According to B3LYP-D4/C-PCM, the third intermediate in the aqueous cleavage of the Mo-O bond of MoO2(OH)-OMoO2OH (a cluster model of MoO3) by H2O2 (keeping its O-O bond) (3 further explicit waters, etchant at 1 mol/L, a path on which the metal first binds the new group; at this point: with the bond whole and a new group other than water on the metal) has a r(Mo–O_leaving) of 1.992 Å. According to ωB97X-D3(BJ), the gas-phase protolysis MoH2Cp2 + H2O2 → MoH(OOH)Cp2 + H2 has a Mo-O bond length in the first product (bond formed by the reaction) of 2.01 Å, a Mayer bond order between the newly bonded Mo and O atoms in the first product of 0.83, a Hirshfeld atomic charge of molybdenum in product 1 of 0.47 e, a length of the hydrogen–hydrogen bond formed in the second reaction product of 0.76 Å and a H–H Mayer bond order (newly formed bond, second product) of 1.00. At the ωB97X-D3(BJ) level, an intermediate of the reaction MoOF$_{4}$ + Si(OSiH$_{3}$)$_{3}$ → MoF$_{4}$ + Si(O)(OSiH$_{3}$)$_{3}$ in the gas phase (doublet, with both the old and the new bonds; second reactant: a molecular model of an E′ centre, which is a threefold Si with an unpaired electron; surface modeled: silica) shows a Mo–O distance (bond broken in the reaction) of 1.78 Å, a bond order (Mayer) of the Mo–O bond broken on going from reactants to products of 1.13, a Si–O separation for the bond created by the reaction of 1.70 Å and a Mayer bond order for the silicon–oxygen bond established in the course of the reaction of 0.90. At the ωB97X-D3(BJ) level, the gas-phase protolysis MoH2(EtCp)2 + HCOOH → MoH(EtCp)2(HCOO) + H2 shows a Mo-O bond length in the first product (bond formed by the reaction) of 2.11 Å, a Mayer bond order between the newly bonded Mo and O atoms in the first product of 0.58, a Hirshfeld atomic charge of molybdenum in product 1 of 0.48 e, a length of the hydrogen–hydrogen bond formed in the second reaction product of 0.76 Å and a H–H Mayer bond order (newly formed bond, second product) of 1.00.